τ-boride Nb₂Co₂₁B₆, (100) surface plane, a half-occupied layer of Nb termination above B by r2SCAN => surface energy σ 3.0 J/m²
monoclinic Hf₂Ta₂C₃ in C2/m, (100) surface plane, a half-occupied layer of C termination above Hf by r2SCAN => surface energy σ 3.2 J/m²
KTlO in C2/m, (100) surface, ending in K over Tl by r2SCAN => surface energy σ 0.2 J/m²
orthorhombic YZr₂F₁₁ in Ibam, (112) surface plane, a half-occupied layer of F termination above F by r2SCAN => surface energy σ 0.7 J/m²
tetragonal Ba₂Mn₃As₂O₂ in I4/mmm, (112) surface plane, a half-occupied layer of Mn termination above Ba by r2SCAN => surface energy σ 1.0 J/m²
2H β-CuSCN, (213̄0) surface plane, CuSCN termination above CuSCN by r2SCAN => surface energy σ 0.2 J/m²
cubic TaRuAs in F4̄3m, (110) surface plane, TaRuAs termination above TaRuAs by r2SCAN => surface energy σ 2.2 J/m²
tetragonal FeCuSb in P4/nmm, (100) surface plane, a half-occupied layer of FeCuSb termination above FeCuSb by r2SCAN => surface energy σ 1.0 J/m²
Ba3Sc4O9 in R-3m, (0001) surface, ending in Sc over 3 O by r2SCAN => surface energy σ 1.6 J/m²
orthorhombic Ga₄Al₅ in Cmmm, (010) surface plane, Ga₂Al termination above 3 Al by r2SCAN => surface energy σ 0.6 J/m²
InBi in P4/nmm, (101) surface, ending in In over Bi by r2SCAN+rVV10 => surface energy σ 0.5 J/m²
orthorhombic TbCoC₂ in Amm2, (100) surface plane, a half-occupied layer of Tb termination above CoC₂ by r2SCAN => surface energy σ 2.0 J/m²